Calculated properties

Mg$_{2}$Au$_{4}$AgAl (R$\bar{3}$m), (11$\bar{2}$0)-oriented surface, d$_{slab}$ = 11.4 Å; EAM (force field); surface energy σ: 0.7 J m⁻²
CuIrPt$_{2}$Ni$_{4}$Al$_{8}$ (C2/m); PET-OMat-S (machine-learned potential); isotropic shear modulus μ (Hill approximation): 41.12 GPa; modulus of elasticity (Hill average): 113.9 GPa; highest phonon frequency at q = 0 for the cell used in the calculation: 342.2 1/cm; mixing energy relative to IrPtNi$_{2}$Al$_{4}$ and CuPtNi$_{2}$Al$_{4}$ in the R$\bar{3}$m structure: 0.913 meV atom⁻¹; Poisson's ratio ν$_{H}$ in the Hill approximation: 0.385; isotropic aggregate V$_{P}$: 5.036 km s⁻¹